cubic LiCs2SbI6 (space group Fm-3m), pressure: 6 GPa by PET-OMAD-S (machine-learned potential) => volume per atom 33 Å³ per atom
trigonal HgCd2Mg2Te5 (space group P3m1) by HSE06@PBE => calculated bandgap 1.0 eV
rhombohedral Cu6Nb7 (space group R-3m) by SevenNet-0 (machine-learned potential) => lowest optical-branch frequency at the BZ center (negative for an imaginary mode) 63.54 cm^-1
orthorhombic Al2LuLaO6 (space group Imm2) by PBE (remark: without LO-TO splitting) => highest-frequency Γ mode without LO–TO splitting 721 cm^-1
cubic TiCuLa2Se6 (space group Fm-3m) by PBEsol => formation energy from the elements -1.1 eV atom⁻¹
monoclinic AlGa2InP4 (space group Cm) by HSE06@PBE => calculated bandgap 2.2 eV
monoclinic NiPtGeSi (space group Pm) by PET-OMat-S (machine-learned potential) => volume per atom 15 Å³ per atom
GaSbSe3, two-dimensional structure by PBE => directionally averaged hole effective mass (harmonic mean) 0.413 m_0
ZrTi2PtSi4 (space group Pm) by revPBE => N(E) within ~0.2 eV of E_F 0.572 states/eV per atom
orthorhombic Ta2SrNaO6 (space group Cmmm), (001) in-plane biaxial strain of -1% by LDA => N(E) within ~0.2 eV of E_F 0.169 states/eV per atom, energy difference ΔE with respect to the unstrained lattice 2.459 meV/atom, mean biaxial stress (tension positive) -2.898 GPa
rhombohedral NbKO3 by PBEsol => elastic constant C33 227.2 GPa, elastic constant C44 28.52 GPa, Poisson's ratio from the Hill-averaged bulk and shear moduli 0.367, longitudinal wave velocity of the polycrystalline aggregate 6.216 km s⁻¹, transverse sound velocity v_t of the polycrystalline aggregate 2.846 km s⁻¹, elastic Debye temperature θ_D 405.6 K
cubic MnLiF3 (space group Pm-3m) by PET-OMat-S (machine-learned potential) => volume per atom 15 Å³ per atom